Formula  Symmetry  Case  Theory  Remark  Result
D019 Ti3Ga  P63/mmc  W substituting for Ti, 1 in 18  GGA-PBE  doubtful: it includes the strain energy of another functional's geometry  substitutional energy 0.5 eV
LaAgO2  #166  (11-20) facet, 3.8 Å film  PBE+D3  -  electron affinity 2.0 eV